Q: What does HISS give for V2Al3 (C2/m, no. 12)?
A: The atomic volume is 14.1 Å3/atom.

Task: estimate the PET-OMat-S (machine-learned potential) result for PtNiCu2 (I-4m2, no. 119).
Answer: atomic volume 12.6 Å3/atom

Q: What does DFT-PBEsol give for GaAl2N3 (P-3m1, no. 164) (at 2 GPa)?
A: The atomic volume is 8.6 Å3/atom.

Q: What does DFT-PBEsol give for BeMg4Se3Te2 (Imm2, no. 44)?
A: The atomic volume is 26.7 Å3/atom.

Task: estimate the SevenNet-l3i5 (machine-learned potential) result for LaScCN2O2 (P3m1, no. 156).
Answer: atomic volume 14.3 Å3/atom

Task: estimate the r2SCAN+rVV10 result for BaCaCuIn (R3m).
Answer: atomic volume 34.6 Å3/atom

Task: estimate the DFT-HSE06 result for LaYSeP (R3m).
Answer: atomic volume 25.5 Å3/atom

Task: estimate the r2SCAN+D3(BJ) result for LiNaMoSe4 (I-4) (remark: doubtful: it relaxed to a cell whose proportions differ from the given one's by over 8%).
Answer: atomic volume 29.9 Å3/atom

Task: estimate the DFT-PBEsol result for RaS (P6_3/mmc, no. 194).
Answer: atomic volume 34.0 Å3/atom

Task: estimate the DFT-PBEsol result for MoP2 (C2/m, no. 12) (+1.5% biaxial strain in the (001) plane).
Answer: atomic volume 14.6 Å3/atom

Task: estimate the PET-OMat-S (machine-learned potential) result for ZnGa2Se4 (P-42m, no. 111).
Answer: atomic volume 24.9 Å3/atom

Task: estimate the DFT-HSE06 result for NbWSiC3 (P3m1) (+0.8% biaxial strain in the (10-10) plane).
Answer: atomic volume 12.4 Å3/atom